Calculated properties

crystal	space group	system	method	result
ordered W₀.₂₅Mo₀.₇₅(010) surface	#65	6.7 Å thick layer	PBEsol	calculated bandgap energy 0.00 eV
RbAsF₆	#148	neutral missing F atom (v_F), 24 atoms per supercell	r2SCAN	mean outward NN displacement Δr around the defect -0.042 angstrom; maximum atomic displacement in the host lattice 0.193 angstrom
Bi₄Sb₂Te₉	#12	2D slab, number of layers: 1	r²SCAN+rVV10	VBM depth below vacuum 5.34 eV
Hf₃ZrS₅Se₃	#8	neutral Se-on-S antisite (Se_S) (site 2 of 5), 24-atom cell, chemical potentials of the pure elements	SevenNet-l3i5+D3(BJ) (machine-learned potential)	E_form 0.55 eV
Si₂CGe	#115	neutral Si-on-Ge antisite (Si_Ge), (001) biaxial strain ε = -1% (indexed on the ordered crystal's axes), 32 atoms per cell, elemental reference states	LDA	E_form -0.18 eV
Ag2O	Cmme	Mg substituting for Ag (site 1 of 2), under +1.6% of biaxial strain in the (110) plane, 1 in 16	PBEsol	doped-site bond distance d_avg, averaged over the 2 nearest neighbours 1.883 angstrom; volume change per atom -3.724 %
YLuCl₆	-	Te dopant on a Cl site (Te_Cl) in a sheet, 1 in every 24 substituted	RPBE	calculated max. energy gap near EF 2.620 eV; calculated energy gap between occupied and unoccupied states 0.785 eV
MgGePAs(112̄0) surface	#160	6.0 Å thick layer	PBEsol	mean nearest-neighbour distance 2.395 angstrom; slab thickness between the outermost nuclei 4.925 angstrom; shortest interatomic distance d_min 2.317 angstrom
BiSbTe₂	#156	neutral missing Te atom (v_Te) (site 1 of 6), 36-atom cell, chemical potentials of the pure elements	PET-OMat-S+D3(BJ) (machine-learned potential)	E_form 1.49 eV
ordered CdS₀.₂₅Se₀.₇₅	#156	-	r2SCAN	calculated max. energy gap near EF 1.121 eV; calculated energy gap between occupied and unoccupied states 1.121 eV
GeSi₂N₄	#11	-	GLLB-SC	calculated max. energy gap near EF 5.471 eV; calculated energy gap between occupied and unoccupied states 5.471 eV
beta-GaSe	-	2D slab, number of layers: 1	PBEsol+D3(BJ)	cleavage energy Ecl 0.47 J m-2